DFT results

VFeO3 (space group No. 161) | r2SCAN+rVV10 | E_form -2.2 eV per atom
ordered Mg0.5Zn0.5Te0.25Se0.75 (space group No. 42) | HSEsol | E_form -1.0 eV per atom
Li4SiO4 (space group P-43n) | PBE0 | E_form -2.4 eV per atom; vs measured: Li4SiO4 (P21/m): formation enthalpy -543.2 kcal/mol (single crystal, 298 K)
TiS3 (space group No. 11) | HSE06 | E_form -1.1 eV per atom
SnBr2 (space group No. 225) | vdW-DF-cx | E_form -0.7 eV per atom; vs measured: SnBr2 (Pnma): formation enthalpy -0.888 eV/atom (298 K)
NiSeO4·H2O (space group No. 15) | r2SCAN+U | E_form -1.1 eV per atom
Rb3Sb7 (space group No. 160) | r2SCAN+rVV10 | E_form -0.3 eV per atom
Li2NiGeO4 (space group Pmn21) | r2SCAN+U | E_form -1.9 eV per atom
NaKSe (space group No. 189) | r2SCAN+rVV10 | E_form -1.3 eV per atom
CdGeO3 (space group C2/c) | HSE06 | E_form -1.5 eV per atom
Ag2TiBr2F4 (space group I4/mmm), no spin | r2SCAN+rVV10 | E_form -2.2 eV per atom
Ag2Li4F11 (space group No. 8) | r2SCAN | E_form -2.0 eV per atom
AlFeO2 (space group No. 166) | r2SCAN+U | E_form -2.3 eV per atom
FeSr2N2 (space group No. 139) | r2SCAN | E_form -0.6 eV per atom
KNiSnO4 (space group P2/c) | r2SCAN | E_form -1.6 eV per atom
Mg2C3 (space group No. 58) | HSEsol | E_form 0.2 eV per atom; vs measured: formation enthalpy 79.5 kJ/mol (298 K)